Simulation summary

crystal; symmetry; system; method; remark; trap level E_t − E_v (+/-) [eV]; trap depth E_c − E_t (+/-) [eV]
PdGeS3; C2/m; Cl on S's site, site 4i at 0.13 0 0.97; HSE06; further charges may be stable; 1.86; 0.37